Computed values

crystal & system & theory & remark & result \\
\hline
amorphous Ga-Zn-O with Ga:Zn = 1:5 & O atom (bonded to 4 Zn at 1.96 to 2.12 Å), defect-free quenched configuration #4 & r2SCAN with semicore states & such values missed their lab check; a learned potential made the glass & nuclear quadrupole coupling constant C_Q of ¹⁷O 3.49 MHz \\
a-InGaZnO (In:Ga:Zn = 1:1:4) & O atom (bonded to 1 In and 2 Zn; to 2 In and 2 Zn without the defect; 1.70 Å from the defect) at interstitial H (charge +1; as a hydroxyl; nearest metals Zn at 2.4 Å, In at 2.5 Å, Zn at 2.5 Å, In at 2.6 Å and Zn at 2.7 Å) & LAK on r2SCAN geometries & such values missed their lab check; a learned potential made the glass; includes a lasting rearrangement of the glass & nuclear quadrupole coupling constant C_Q of ¹⁷O 2.75 MHz \\
a-InGaZnO (In:Ga:Zn = 2:3:1) & O atom (bonded to 1 In, 1 Ga and 1 Zn; 3.51 Å from the defect) at an O vacancy holding one H (charge +1; as H on metal; the missing O was bonded to 1 In and 2 Ga; nearest metals Ga at 1.6 Å, In at 2.5 Å, Ga at 2.8 Å, Ga at 2.8 Å and In at 3.2 Å) & r2SCAN & such values missed their lab check; a learned potential made the glass; includes a lasting rearrangement of the glass & nuclear quadrupole coupling constant C_Q of ¹⁷O -4.02 MHz; EFG asymmetry parameter η 0.88 \\
a-InGaZnO (In:Ga:Zn = 1:3:6) & O atom (bonded to 1 In, 1 Ga and 1 Zn at 1.85 to 2.24 Å), defect-free quenched configuration #6 & LAK on r2SCAN geometries & such values missed their lab check; a learned potential made the glass & nuclear quadrupole coupling constant C_Q of ¹⁷O 5.30 MHz \\
amorphous In-Ga oxide (In:Ga = 1:5) & O atom (bonded to 3 In and 1 Ga; 2.83 Å from the defect) at an O vacancy holding one H (charge +1; as H on metal; the missing O was bonded to 1 In and 2 Ga; nearest metals Ga at 2.0 Å, In at 2.1 Å, Ga at 3.0 Å, Ga at 3.1 Å and Ga at 3.6 Å) & HSE06 on r2SCAN geometries & such values missed their lab check; a learned potential made the glass & nuclear quadrupole coupling constant C_Q of ¹⁷O -2.77 MHz \\
a-InGaZnO (In:Ga:Zn = 10:1:1) & O atom (bonded to 2 In, 1 Ga and 1 Zn; 2.92 Å from the defect) at an O vacancy with one H 2.7 Å away (charge -1; as H on metal; the missing O was bonded to 3 In; the metals nearest to the vacant site are Ga at 1.6 Å, In at 2.1 Å, In at 2.1 Å, In at 2.2 Å and In at 3.9 Å) & r2SCAN & such values missed their lab check; a learned potential made the glass; it may ionize in a larger cell; metals trap two of the electrons, and in HSE06 such forms are almost never as stable as charge +1 & nuclear quadrupole coupling constant C_Q of ¹⁷O 2.50 MHz; EFG asymmetry parameter η 0.34 \\
amorphous In-Ga-O with In:Ga = 1:1 & O atom (bonded to 1 In and 2 Ga; 2.60 Å from the defect) at an O vacancy (charge 0; the missing O was bonded to 3 In and 1 Ga; nearest metals Ga at 1.6 Å, In at 2.1 Å, In at 2.6 Å, In at 2.6 Å and Ga at 3.6 Å) & LAK on r2SCAN geometries & such values missed their lab check; a learned potential made the glass; the sign means little, as η is near 1 & nuclear quadrupole coupling constant C_Q of ¹⁷O 3.13 MHz \\
amorphous In-Zn-O with In:Zn = 2:1 & O atom (bonded to 4 In at 2.12 to 2.25 Å), defect-free quenched configuration #8 & LAK on r2SCAN geometries & such values missed their lab check; a learned potential made the glass & nuclear quadrupole coupling constant C_Q of ¹⁷O -2.65 MHz \\
a-InGaZnO (In:Ga:Zn = 3:1:1) & O atom (bonded to 2 In and 1 Ga; 2.99 Å from the defect) at an O vacancy holding one H (charge -1; as H on metal; the missing O was bonded to 3 In and 1 Zn; nearest metals In at 2.0 Å, Zn at 2.2 Å, In at 2.3 Å, In at 2.3 Å and Ga at 3.0 Å) & LAK on r2SCAN geometries & such values missed their lab check; a learned potential made the glass; it may ionize in a larger cell; metals trap two of the electrons, and in HSE06 such forms are almost never as stable as charge +1; includes a lasting rearrangement of the glass & nuclear quadrupole coupling constant C_Q of ¹⁷O 5.02 MHz \\
amorphous In-Ga-Zn oxide (In:Ga:Zn = 3:2:1) & O atom (bonded to 3 In and 1 Ga at 1.91 to 2.45 Å), defect-free, quenched sample 7 & r2SCAN with semicore states & such values missed their lab check; a learned potential made the glass; the sign means little, as η is near 1 & nuclear quadrupole coupling constant C_Q of ¹⁷O -4.01 MHz \\
amorphous In-Ga oxide (In:Ga = 2:1) & O atom (bonded to 2 In and 1 Ga; 3.70 Å from the defect) at an O vacancy holding one H (charge -1; as H on metal; the missing O was bonded to 4 In; nearest metals In at 2.1 Å, In at 2.2 Å, In at 2.3 Å, In at 2.4 Å and Ga at 2.7 Å) & r2SCAN & such values missed their lab check; a learned potential made the glass; it may ionize in a larger cell; metals trap two of the electrons, and in HSE06 such forms are almost never as stable as charge +1 & nuclear quadrupole coupling constant C_Q of ¹⁷O 5.15 MHz; EFG asymmetry parameter η 0.22 \\
amorphous In2O3 & O atom (bonded to 3 In; 2.65 Å from the defect) at an O vacancy with one H 3.8 Å away (charge -1; as H on metal; the missing O was bonded to 3 In; the metals nearest to the vacant site are In at 1.8 Å, In at 1.9 Å, In at 2.2 Å, In at 3.5 Å and In at 3.5 Å) & LAK on r2SCAN geometries & such values missed their lab check; a learned potential made the glass; it may ionize in a larger cell; metals trap two of the electrons, and in HSE06 such forms are almost never as stable as charge +1 & nuclear quadrupole coupling constant C_Q of ¹⁷O 3.57 MHz \\